Simulation summary

Task: estimate the PBEsol on HSE06 bands+SOC result for ordered In₀.₅Al₀.₅N (R3̄m).
Answer: electron mobility averaged over all directions at 300 K 1083 cm² V⁻¹ s⁻¹, electron mobility in the ab plane at 300 K 1026 cm² V⁻¹ s⁻¹, electron mobility (∥ c, 300 K) 1195 cm² V⁻¹ s⁻¹, directionally averaged hole mobility at 300 K 73.24 cm² V⁻¹ s⁻¹, basal-plane hole mobility at 300 K 51.97 cm² V⁻¹ s⁻¹ and hole mobility parallel to c at T = 300 K 115.8 cm² V⁻¹ s⁻¹

Q: What does PBEsol on HSE06 bands+SOC give for B₃N₂P (I4̄m2)?
A: The electron mobility averaged over all directions at 300 K is 492.5 cm² V⁻¹ s⁻¹, the electron mobility in the ab plane at 300 K is 449.5 cm² V⁻¹ s⁻¹, the electron mobility (∥ c, 300 K) is 578.6 cm² V⁻¹ s⁻¹, the average electron mobility μ_e parallel to the strain plane at 300 K is 514.0 cm² V⁻¹ s⁻¹, the electron mobility perpendicular to the strained plane at 300 K is 449.5 cm² V⁻¹ s⁻¹ and the hole mobility parallel to c at T = 300 K is 38.06 cm² V⁻¹ s⁻¹.

Q: What does PBEsol on HSE06 bands+SOC give for BAlN2 (P3m1)?
A: The electron mobility averaged over all directions at 300 K is 136.7 cm² V⁻¹ s⁻¹, the electron mobility in the ab plane at 300 K is 97.36 cm² V⁻¹ s⁻¹ and the electron mobility (∥ c, 300 K) is 215.5 cm² V⁻¹ s⁻¹.

Q: What does PBEsol on HSE06 bands+SOC give for Al₂InN₃ (P3m1) (biaxially strained by +3% in the (0001) plane)?
A: The electron mobility averaged over all directions at 300 K is 988.1 cm² V⁻¹ s⁻¹, the average electron mobility μ_e parallel to the strain plane at 300 K is 1004 cm² V⁻¹ s⁻¹, the electron mobility perpendicular to the strained plane at 300 K is 956.8 cm² V⁻¹ s⁻¹, the directionally averaged hole mobility at 300 K is 28.77 cm² V⁻¹ s⁻¹, the 300 K average hole mobility in the plane of the applied strain is 42.40 cm² V⁻¹ s⁻¹ and the out-of-plane hole mobility at 300 K (normal to the strain plane) is 1.511 cm² V⁻¹ s⁻¹.

Task: estimate the PBEsol on HSE06 bands+SOC result for zinc-blende BeSe (biaxially strained by -2.25% in the (001) plane).
Answer: electron mobility averaged over all directions at 300 K 720.1 cm² V⁻¹ s⁻¹, average electron mobility μ_e parallel to the strain plane at 300 K 617.1 cm² V⁻¹ s⁻¹, electron mobility perpendicular to the strained plane at 300 K 926.1 cm² V⁻¹ s⁻¹, directionally averaged hole mobility at 300 K 527.7 cm² V⁻¹ s⁻¹, 300 K average hole mobility in the plane of the applied strain 559.6 cm² V⁻¹ s⁻¹ and out-of-plane hole mobility at 300 K (normal to the strain plane) 463.9 cm² V⁻¹ s⁻¹

Q: What does PBEsol on HSE06 bands+SOC give for GeMgN₂ (P3m1) (biaxially strained by -3% in the (0001) plane)?
A: The electron mobility averaged over all directions at 300 K is 549.7 cm² V⁻¹ s⁻¹, the average electron mobility μ_e parallel to the strain plane at 300 K is 574.0 cm² V⁻¹ s⁻¹ and the electron mobility perpendicular to the strained plane at 300 K is 501.1 cm² V⁻¹ s⁻¹.

Q: What does PBEsol on HSE06 bands+SOC give for antifluorite Li2Se (Fm-3m) (at 1.5 GPa)?
A: The electron mobility averaged over all directions at 300 K is 145.9 cm² V⁻¹ s⁻¹ and the directionally averaged hole mobility at 300 K is 36.07 cm² V⁻¹ s⁻¹.

Q: What does PBEsol on HSE06 bands+SOC give for ScAlN2 (R3m) (+0.8% uniaxial strain along [1-100])?
A: The electron mobility averaged over all directions at 300 K is 39.05 cm² V⁻¹ s⁻¹, the electron mobility μ_e in the loading direction at T = 300 K is 27.19 cm² V⁻¹ s⁻¹ and the average electron mobility perpendicular to the stress at 300 K is 44.99 cm² V⁻¹ s⁻¹.

Experiment gives unstrained OZn (wurtzite, P63mc) an electron mobility of 200 cm²/(V s) (bulk).
Task: estimate the PBEsol on HSE06 bands+SOC result for wurtzite OZn (P6₃mc) (biaxially strained by +2.4% in the (0001) plane).
Answer: electron mobility averaged over all directions at 300 K 294.8 cm² V⁻¹ s⁻¹, average electron mobility μ_e parallel to the strain plane at 300 K 329.9 cm² V⁻¹ s⁻¹ and electron mobility perpendicular to the strained plane at 300 K 224.8 cm² V⁻¹ s⁻¹

Measurements on SZn (cubic, F-43m) at ambient pressure find a hole mobility of 0.001 m²/(V s) (298 K). Measurements on SZn (sphalerite, F-43m) at ambient pressure find an electron mobility of 180 cm²/(V s) (298 K).
Q: What does PBEsol on HSE06 bands+SOC give for zinc-blende SZn (at 6 GPa)?
A: The electron mobility averaged over all directions at 300 K is 500.3 cm² V⁻¹ s⁻¹ and the directionally averaged hole mobility at 300 K is 61.03 cm² V⁻¹ s⁻¹.

Experiment gives InP (F-43m) an electron mobility of 4500 cm²/(V s) (zincblende, 300 K) and a hole mobility of 150 cm²/(V s) (low-field).
Task: estimate the PBEsol on HSE06 bands+SOC result for zinc-blende InP (F-43m).
Answer: electron mobility averaged over all directions at 300 K 3679 cm² V⁻¹ s⁻¹ and directionally averaged hole mobility at 300 K 167.0 cm² V⁻¹ s⁻¹

Q: What does PBEsol on HSE06 bands+SOC give for α-H₂Mg (P4₂/mnm) (applied [001]–[100] shear of +2.25%)?
A: The electron mobility averaged over all directions at 300 K is 144.2 cm² V⁻¹ s⁻¹.